Calculated properties

| Compound | Space group | Theory | Result |
|---|---|---|---|
| MnAu5Zn6 | Immm | DFT-r2SCAN | modulus of elasticity in shear 28.1 GPa; elastic modulus 78.2 GPa; Poisson's ratio ν 0.39; ρ_calc 12.8 g cm⁻³; K 122 GPa; elastic anisotropy index Aᵁ 1.6 |
| Ca2PtIn8 | P4/mmm | DFT-r2SCAN | N(E_F) 0.35 per eV per atom |
| LaNiIrAs2 | P4/nmm | DFT-r2SCAN | N(E_F) 0.47 per eV per atom |
| CsYInSe3 | P21/m | r2SCAN+rVV10 | per-atom electron population of the occupied Cs(5p) states 6.0; E_F-referenced center of mass of the occupied Cs 5p partial DOS -8.42 eV; per-atom electron population of the occupied Y(4d) states 1.8; per-atom electron population of the occupied In(5s) states 1.1; E_F-referenced center of mass of the occupied In 5s partial DOS -5.21 eV; per-atom electron population of the occupied In(5p) states 1.7 |
| BiVO4 | C2/c | DFT-HSE06 | computed energy band gap 4.5 eV |
| KB4O6F | Cc | r2SCAN shifted to the HSE06 gap | energy at which direct absorption first reaches 1 per micrometre 8.60 eV; computed absorption threshold measured from the band-gap energy 0.63 eV; energy at which direct absorption first reaches 10 per micrometre 8.67 eV; linear absorption coefficient (direct transitions, 589 nm) 0.00 per μm; ideal solar cell efficiency for a 0.5 μm thick absorber with direct absorption only 0.0 % |
| Ta3Nb4Ni6 | R-3m | DFT-r2SCAN | elastic modulus c11 367 GPa; elastic modulus c12 147 GPa; elastic modulus c13 144 GPa; elastic modulus c33 376 GPa; elastic modulus c44 83.4 GPa; elastic modulus c14 2.9 GPa |
| YPd4Pt | C2/m | DFT-r2SCAN | N(E_F) 0.41 per eV per atom |